According to DFT (PBEsol), trigonal Sn$_{6}$C$_{5}$Ge (P3m1, No. 156) (at 4.5 GPa) has a density of states within about 0.4 eV of the Fermi level of 0.183 states/eV per atom.

At the MACE-MPA-0 (machine-learned potential) level, trigonal HgSiNAs (P3m1, No. 156) shows a shear modulus (Hill average) of 17.26 GPa, a Young's modulus (Hill average) of 48.56 GPa, an elastic constant C11 of 137.2 GPa, an elastic constant C12 of 65.63 GPa, an elastic constant C13 of 51.71 GPa and an elastic constant C33 of 166.1 GPa.

At the DFT (PBEsol) level, tetragonal Ba$_{2}$TiSnO$_{6}$ (P4/mmm, No. 123) (remark: doubtful: it includes the strain energy of another functional's geometry) shows an energy of formation of -2.73 eV/atom.

According to PET-OMat-S (machine-learned potential), MoCrAl (I4mm) has an energy of formation of -0.11 eV/atom.